Simulation summary

formula	symmetry	system	functional	remark	result
rhombohedral MgHgS2(11-20) surface	R-3m	7.9 Å film	hybrid DFT (HSE06)	-	surface energy 0.23 J/m²
rhombohedral Hf4Cr3C2N5	R3m	Zr replacing Hf (site 3 of 4), 25% Zr	hybrid DFT (HSE06)	-	net spin moment of the cell 7.506 μB; largest spin moment on one atom 2.563 μB
monoclinic Sc4CN	P2/m	neutral Sc vacancy (next to 1 C and 2 N), 24-atom cell	DFT (PBEsol)	-	density of states within about 0.4 eV of the Fermi level 0.813 states/eV per atom
orthorhombic K3F2Br(010) surface	Immm	13.1 Å film	DFT (PBEsol)	-	electron affinity 1.18 eV
tetragonal Ti2FeRh5B2	P4/mbm	neutral Ti vacancy, 40-atom cell, from the pure elements	PET-OMat-S (machine-learned potential)	-	formation energy 2.71 eV
trigonal Sr2CaO3	P-3m1	-	DFT (PBEsol)	-	elastic constant C13 59.50 GPa; elastic constant C33 183.2 GPa; elastic constant C44 67.91 GPa; Poisson's ratio (Hill average) 0.237; longitudinal speed of sound in a polycrystal 6.297 km/s; transverse speed of sound in a polycrystal 3.697 km/s
hexagonal CoCuIn2	P6/mmm	neutral In on the Co site, 36-atom cell, from the pure elements	DFT (LDA)	doubtful: it includes the strain energy of another functional's geometry	formation energy -0.09 eV
BaSrO2	P-6m2	(11-20) surface, 9.1 Å film	DFT (r2SCAN)	-	calculated smallest direct gap 1.303 eV
ZrIrGe	Pnma	-	SevenNet-0 (machine-learned potential)	-	volume 17.1 Å³ per atom
trigonal Ba2Sr7(10-11) surface	P-3m1	10.5 Å film	DFT (PBEsol)	-	density of states within about 0.2 eV of the Fermi level 1.458 states/eV per atom
tetragonal Co4Ga3Ge	P4/mmm	-	PET-OMat-S (machine-learned potential)	-	volume 12.1 Å³ per atom
monoclinic Mn2PdN	C2/m	P replacing N, 1 in 8	DFT (PBEsol)	-	lattice constant a 4.920 Å; lattice constant b 2.849 Å; lattice constant c 6.687 Å; mean distance from the doped site to its 6 nearest neighbours 2.193 Å; change in volume per atom 3.156 %